Computed values

When CsKLa2O4 (Pm, monoclinic) is calculated with r2SCAN, the enthalpy of formation is -2.78 eV/atom.

We ran r2SCAN on Ti4CuP (P4/mcc, tetragonal) and found that its enthalpy of formation is -0.53 eV/atom.

We ran r2SCAN on CaB6 (Pm-3m) and found that its enthalpy of formation is -0.48 eV/atom. As measured, CaB6 (Pm-3m) has a formation enthalpy of -28.6 kcal/mol (298 K).

We ran r2SCAN on Ca3TlAs3 (Pnma, orthorhombic) and found that its enthalpy of formation is -1.05 eV/atom.

We ran r²SCAN+D4 on LuHS (P63/mmc, hexagonal) and found that its enthalpy of formation is -1.71 eV/atom.

We ran r²SCAN+D4 on TiGeTe6 (C2/m, monoclinic) and found that its enthalpy of formation is -0.34 eV/atom.

When Sn3SeS2 (P3, trigonal) is calculated with r2SCAN, the enthalpy of formation is -0.43 eV/atom.

When BaAl2F8 (I-42m, tetragonal) is calculated with r2SCAN, the enthalpy of formation is -3.98 eV/atom.